Computed values

[r2SCAN] NdNpO4 (R-3m, rhombohedral): net moment without 4f moments = 2 μB per formula unit, magnetisation without 4f moments = 0.29 T
[r2SCAN] Tm3CuO6 (P-1, triclinic): net moment without 4f moments = 0.00 μB per formula unit
[r2SCAN+U] Ho2CuGe4O12 (P-1): net moment without 4f moments = 1 μB per formula unit, magnetisation without 4f moments = 0.047 T
[r2SCAN] ErCo3P2 (Pmmn): net moment without 4f moments = 1.1 μB per formula unit, magnetisation without 4f moments = 0.17 T, spin polarisation at Fermi level percent without 4f moments = 13
[r2SCAN] NaSm2IrO6 (P2_1/c, monoclinic): net moment without 4f moments = 0.00 μB per formula unit
[r2SCAN+U] Ba2PrWO6 (C2/m, monoclinic): net moment without 4f moments = 0.00 μB per formula unit
[r2SCAN] TbMgCo4 (F-43m, cubic): net moment without 4f moments = 5.57 μB per formula unit, magnetisation without 4f moments = 0.75 T, spin polarisation at Fermi level percent without 4f moments = -65
[r2SCAN] Sr2DyCu2GaO7 (Ima2, orthorhombic): net moment without 4f moments = 0.00 μB per formula unit
[r2SCAN] Ho3Co2Ge3 (Cmcm, orthorhombic): net moment without 4f moments = 0.00 μB per formula unit
[r2SCAN+rVV10] Rb2Nd2PaSe6 (C2/m, monoclinic): net moment without 4f moments = 1 μB per formula unit, magnetisation without 4f moments = 0.031 T
[r2SCAN] Dy4FeGa12 (Im-3m, cubic): net moment without 4f moments = 1.89 μB per formula unit, magnetisation without 4f moments = 0.071 T, spin polarisation at Fermi level percent without 4f moments = -37
[r2SCAN] DyCo3Ga2 (P6/mmm, hexagonal): net moment without 4f moments = 0.00 μB per formula unit